First-principles data

crystal, system, method, remark, barrier to hop into a neighbouring Nb vacancy [eV]
B substituted at the Nb position in non-crystalline NbN, site average, r2SCAN, not checked against measurements; a learned potential made the glass; sites were chosen for an easy hop of the host's atom, 1.26